{"compound": "Ag2HgSnSe4", "space_group": "Pmn21", "system": "-2% uniaxial strain along [001]", "method": "DFT (r2SCAN)", "longest Hg bond length in the first coordination shell [Å]": 2.713, "mean transverse normal strain [%]": 0.715}
{"compound": "Cu2HgSnSTe3", "space_group": "Cm, No. 8", "system": "uniaxially strained by +2% along [010]", "method": "DFT (r2SCAN)", "longest Hg bond length in the first coordination shell [Å]": 2.842, "mean transverse normal strain [%]": -0.608}
{"compound": "ordered Mg0.5Hg0.5S", "space_group": "Cm, No. 8", "system": "-2% (001) biaxial strain", "method": "hybrid DFT (HSE06)", "longest Hg bond length in the first coordination shell [Å]": 2.558, "out-of-plane strain normal to (001) [%]": 2.490}
{"compound": "ordered Cd0.125Hg0.875Te", "space_group": "C2/m, No. 12", "system": "pressurized to 2 GPa", "method": "DFT (PBEsol)", "longest Hg bond length in the first coordination shell [Å]": 3.005, "ΔV/V0 [%]": -3.083}
{"compound": "ordered HgSe0.6Te0.4", "space_group": "Imm2, No. 44", "system": "pressurized to 2 GPa", "method": "DFT (r2SCAN)", "longest Hg bond length in the first coordination shell [Å]": 2.845, "ΔV/V0 [%]": -4.025}